Simulation summary

According to PBEsol, TaRhCoCd (I4̄m2, tetragonal) has a reflectance at 589 nm of 55.46 %, a 589 nm refractive index of 3.286, an imaginary part of the refractive index at 589 nm of 3.338 and a 193 nm refractive index of 1.182.
According to PBEsol, Ta₂Co (I4/mcm, tetragonal) has a reflectance at 589 nm of 61.08 % and a 193 nm refractive index of 1.606.
According to r2SCAN, TaNb2WGa2 (P4mm) (1 + 1 superlattice) has a reflectance at 589 nm of 53.23 %, a 589 nm refractive index of 3.812, a 193 nm refractive index of 1.890 and an imaginary part of the refractive index at 193 nm of 2.744.
According to r2SCAN, NbWGa (I4mm) has a reflectance at 589 nm of 51.34 %, a 589 nm refractive index of 3.933, a 193 nm refractive index of 2.128 and an imaginary part of the refractive index at 193 nm of 2.903.
According to PBEsol, Mo₄Rh₂CoNi (Pmm2, orthorhombic) (m/n superlattice, m = 1, n = 1) has a reflectance at 589 nm of 63.94 %, a 589 nm refractive index of 4.684, an imaginary part of the refractive index at 589 nm of 4.432, a 193 nm refractive index of 0.998 and an imaginary part of the refractive index at 193 nm of 2.777.
According to r2SCAN, Sr₂SiGeO₆ (P4/mmm, tetragonal) (m/n superlattice, m = 1, n = 1) has a reflectance at 589 nm of 11.40 %, a 589 nm refractive index of 2.020, an imaginary part of the refractive index at 589 nm of 0.000, a 193 nm refractive index of 2.114 and an imaginary part of the refractive index at 193 nm of 0.116.
According to LDA, CaMg₂Sb₂ (I4/mmm, tetragonal) has a reflectance at 589 nm of 50.74 %, a 589 nm refractive index of 5.046, an imaginary part of the refractive index at 589 nm of 2.103, a 193 nm refractive index of 0.526 and an imaginary part of the refractive index at 193 nm of 2.084.
At the LAK level, CuAl2-type Ta₂Ni shows a reflectance at 589 nm of 56.21 %, a 589 nm refractive index of 3.161, an imaginary part of the refractive index at 589 nm of 3.400, a 193 nm refractive index of 1.646 and an imaginary part of the refractive index at 193 nm of 2.294.